Computed values

- NaBa3TaO6 (R-3c, no. 167): r2SCAN meta-GGA mass density 6.47 g/cm³, energy above the lowest-energy combination of other phases -69 meV per atom, cohesive energy (E_coh) 5.91 eV atom⁻¹
- TiSnO3 (I4/m, no. 87): HSE06 hybrid DFT ΔEf -2.37 eV atom⁻¹
- Cu2HgS3 (Imm2), (011) surface: the study of adsorption in BEEF-vdW (on RPBE's structures) Bayesian error estimate σ for the adsorption energy of hydrogen (BEEF-vdW) 0.23 eV
- LaZnC (C2/m, no. 12): DFT (PBEsol) mass density 6.17 g/cm³, energy above the lowest-energy combination of other phases 44 meV per atom, electronic DOS g(EF) 0.76 per eV per atom
- Tb3NbO7 (Cmcm, no. 63): r2SCAN meta-GGA mass density 7.82 g/cm³, energy above the lowest-energy combination of other phases 26 meV per atom
- YCo3Ni2 (P6/mmm, no. 191): r2SCAN meta-GGA ΔEf -0.15 eV atom⁻¹
- Mn5Al (Cmmm, no. 65), (131) slab, slab: large: RPBE (remark: relaxed again to a volume 8% smaller than its try's) C adsorption energy (RPBE) 1.64 eV, O adsorption energy (RPBE) -1.17 eV, RPBE adsorption energy difference E_ads(C) − E_ads(O) 2.81 eV
- Bi(N3)3 (P-1, no. 2), against: Si: DD-RSH-CAM computed DD-RSH-CAM band gap 3.75 eV
- CuSi2Sb3 (Cc), (110) surface: r2SCAN meta-GGA surface energy σ 0.67 J m⁻²
- BiGaSe (Pnma, no. 62): HSE06 hybrid DFT computed Eg^dir 1.13 eV, computed energy gap including spin-orbit interaction 0.44 eV
- In6WO12 (R-3), interstitial H: the study of a defect in HSE06 (with r2SCAN's lattice and size correction) deepest defect level from the nearest band edge (HSE06) 0.06 eV, HSE06 donor level of Hi below the conduction band minimum 0.06 eV, HSE06 defect formation energy of interstitial hydrogen in the +1 charge state (Fermi level at the VBM, H2 gas reservoir) -2.37 eV
- MgBeSi2As4 (I-4, no. 82): r2SCAN meta-GGA computed band gap 1.48 eV